Calculated properties

Ga1 N2 Y1 (#115), (110) biaxial strain, ε_∥ = +1.5%, ε_⊥ = 0
functional: LAK
electron band mass: 0.24 m_0

wurtzite aluminum nitride (#186), +4.5% biaxial strain parallel to (0001)
functional: r2SCAN meta-GGA
electron band mass: 0.29 m_0

3C-silicon carbide (#216), ε_[001] = -2%, uniaxial
functional: TPSS
remark: doubtful: the result may have an error that comes from the set-up or the analysis
electron band mass: 0.30 m_0
experiment: unstrained SiC (cubic, F-43m): electron mass 0.345 m_e (average mass at X valley)

cubic lithium sulfide
functional: DFT (PBEsol)
electron band mass: 0.39 m_0

lithium zirconium nitride (#164), +0.8% biaxial strain parallel to (0001)
functional: DFT (PBE)
electron band mass: 0.77 m_0

fluorite cadmium fluoride (#225), at 12 GPa
functional: DFT (PBEsol)
electron band mass: 0.38 m_0
experiment: CdF2 (Fm-3m) at ambient pressure: electron mass 0.4 m_e

cubic diamond (carbon), (001) biaxial strain, ε_∥ = +1.6%, ε_⊥ = 0
functional: SCC-DFTB (tight binding)
electron band mass: 0.39 m_0
experiment: unstrained C (diamond, Fd-3m): electron mass 0.386 m_e (single crystal, conductivity, time-resolved cyclotron resonance)

S1 Te1 Zn2 (#156), at 2 GPa
functional: DFT-LDA
electron band mass: 0.15 m_0

LiF (Fm-3m), +1.5% uniaxial strain along [001]
functional: WC
electron band mass: 0.88 m_0

w-BN (P63mc), at 10 GPa
functional: r2SCAN meta-GGA
electron band mass: 0.40 m_0

delafossite copper gallium oxide (#166), ε_[0001] = +2.4%, uniaxial
functional: MS2
electron band mass: 0.44 m_0

B2 Ga1 N2 P1 (#119)
functional: r2SCAN+rVV10
remark: doubtful
electron band mass: 0.48 m_0

Mg2GeO4 (Fd-3m), +2.25% biaxial strain in the (001) plane
functional: AM05
electron band mass: 0.30 m_0

B1 Ga1 In1 P3 (#156)
functional: LAK
electron band mass: 0.21 m_0

rock-salt SrS (Fm-3m)
functional: DFT (PBEsol)
electron band mass: 0.40 m_0

sodium indate (#166)
functional: DFT (PBEsol)
electron band mass: 0.24 m_0

F6 K1 Mg2 Rb1 (#225)
functional: DFT (PBE)
electron band mass: 0.50 m_0

zinc sulfide (#216), fixed ZnSe cell
functional: DFT (PBE)
electron band mass: 0.13 m_0
experiment: unstrained ZnS (cubic, F-43m): electron mass 0.34 m_e

B2AsSb (R3m), +3% uniaxial strain along [0001]
functional: PBE+D3
electron band mass: 0.31 m_0

akimotoite (magnesium metasilicate) (#148), at 6 GPa
functional: BLYP
electron band mass: 0.41 m_0

rock salt barium selenide, ε_[110] = -1.5%, uniaxial
functional: PBEsol+SOC
remark: doubtful
electron band mass: 0.38 m_0

Al1 Ga2 In1 P4 (#115)
functional: SCAN
remark: doubtful
electron band mass: 0.20 m_0

rock salt rubidium hydride
functional: rSCAN
electron band mass: 0.48 m_0

C2 Hf1 Si1 (#156), ε_[1-100] = -2.4%, uniaxial
functional: DFT (PBE)
electron band mass: 0.39 m_0